First-principles data

compound & space group & system & functional & remark & result \\
\hline
amorphous multicomponent oxide with In, Ga and Zn cations in a mole ratio of 4:2:3 & - & O atom (bonded to 1 In and 2 Zn; to 2 In and 2 Zn without the defect; 2.51 Å from the defect) at an O vacancy holding one H (charge -1; as H on metal; the missing O was bonded to 1 In, 1 Ga and 1 Zn; nearest metals Zn at 1.8 Å, In at 1.8 Å, In at 2.8 Å, In at 2.9 Å and Ga at 3.1 Å) & HSE06 on r²SCAN geometries & such values missed their lab check; a learned potential made the glass; metals trap two of the electrons, and in HSE06 such forms are almost never as stable as charge +1 & quadrupole coupling C_Q of ¹⁷O -3.49 MHz \\
the aqueous cleavage of the Ga-P bond of GaCl2(H2O)-PH2 (a cluster model of GaP) by HCl & - & 3 further explicit waters, etchant at 1 mol/L, its parts already together, a path on which the metal first binds the new group & LC-ωPBE-D3(BJ)/SMD//B3LYP-D4 & this method missed its lab check; the metal has fewer neighbors than in many solids, so may react far more easily than its film; the metal may hold too few waters; ωB97M-V's barriers on metals are below measured ones & Gibbs energy barrier at 25 °C (largest rise from the reactants or any minimum reached first) 22.9 kJ/mol; log10 of the Eyring rate per bond in s⁻¹ (25 °C, 1 mol/L of preassociated etchant) 8.8 \\
gas-phase reaction Ga(OEt)3 → Ga(OH)(OEt)2 + C2H4 & - & - & transition-state theory on r²SCAN-D4//PBE0-D3(BJ) & not checked against measurements & log10 of the high-pressure rate constant in s⁻¹ (200 °C) -12.4; log10 of the high-pressure rate constant in s⁻¹ (300 °C) -7.7; log10 of the high-pressure rate constant in s⁻¹ (400 °C) -4.4 \\
B4C & Cm & interstitial Cr & HSE06 & - & distance from the Cr atom to its nearest neighbour, C (charge +3) 2.02 Å; distance from the Cr atom to its nearest neighbour, C (charge +2) 2.03 Å; distance from the Cr atom to its nearest neighbour, B (charge +1) 2.05 Å; distance from the Cr atom to its nearest neighbour, B (charge 0) 1.86 Å; distance from the Cr atom to its nearest neighbour, B (charge -1) 1.89 Å; distance from the Cr atom to its nearest neighbour, B (charge -2) 1.90 Å \\